DFT results

| formula | space group | case | theory | calculated band gap [eV] |
|---|---|---|---|---|
| BCl | P4₂/nmc | pressure: 1 GPa | HSE06+D3 | 4.11 |
| AlAsSiSe | P3m1 | - | HSE06+D3(BJ) | 1.51 |
| In3Al2N3P2 | R3m | - | r2SCAN+SOC | 0.00 |
| Al₂Ga₂InP₅ | I4̄m2 | - | M08-SO | 3.87 |
| LiRh2NiC | P4/mmm | on the lattice of MgRh2NiC | MS1 | 0.00 |
| Cd4SSe3 | Pmmm | - | LDA | 0.00 |
| Hg₃Mg₂Se₃Te₂ | R3m | ε_biax = +1.5% in the (0001) plane | B3PW91 | 0.33 |
| In₄SiGeS₂Te₄ | Amm2 | pressure: 1 GPa | r2SCAN | 0.00 |
| Pd₅SiP | P4/mmm | in the unit cell of Ni₅SiP | HSE06 | 0.00 |
| silver arsenide | Pmmn | - | HSE12 | 0.00 |
| AlIn₂P₂As | P3̄m1 | - | LDA | 0.00 |
| Hg₄Se₃S | Amm2 | pressure: 2 GPa | PBEsol | 0.00 |